{"compound": "HfZrO4", "space_group": "P21", "system": "(100) surface, 10.1 Å film", "method": "DFT (PBE)", "CBM depth below vacuum [eV]": 3.90}